Compound	Space group	Case	Functional	Remark	(0001) out-of-plane strain [%]
InGaAlP3	P3m1, No. 156	+2% isotropic strain within the (0001) plane	PBEsol	-	-1.043
HfVSe4	P-3m1, No. 164	+1% isotropic strain within the (0001) plane	PBE+D3(BJ)	-	-0.632
wurtzite indium(III) antimonide	P63mc, No. 186	-1% isotropic strain within the (0001) plane	r²SCAN	-	0.445
shandite-type Co3Sn2S2	-	+1% isotropic strain within the (0001) plane	PBE	-	-0.580
ZrN	P63/mmc	-0.8% biaxial strain in the (0001) plane	PBEsol	-	0.401
Al5PAs4	R3m	+1% biaxial strain in the (0001) plane	PBEsol	-	-0.535
LiNbO3-type lithium metatantalate	-	+1.2% isotropic strain within the (0001) plane	PBE	-	-0.689
14H-carborundum	-	-1.2% isotropic strain within the (0001) plane	PBEsol	-	0.276
MoSSe	P-6m2, No. 187	+2% isotropic strain within the (0001) plane	PBE+D3(BJ)	-	-0.711
RuCo3GeSi3	R3, No. 146	-0.75% isotropic strain within the (0001) plane	PBEsol	doubtful	0.633
SbVSe4	P-6m2, No. 187	+2% isotropic strain within the (0001) plane	PBE+D3(BJ)	-	-1.839
LaYSc2O6	P-3m1	-0.5% biaxial strain in the (0001) plane	r²SCAN	-	0.514
WMo3N4	P3m1, No. 156	+1.6% isotropic strain within the (0001) plane	LDA	-	-0.949
HfZrS2Se2	P3m1, No. 156	+1.2% isotropic strain within the (0001) plane	PBE+D3(BJ)	-	-0.484
Fe2Co7Ni	P3m1, No. 156	+1.5% isotropic strain within the (0001) plane	PBE	-	-0.918
Mo3IrCuAl3	P3m1, No. 156	+2% isotropic strain within the (0001) plane	PBEsol	-	-1.195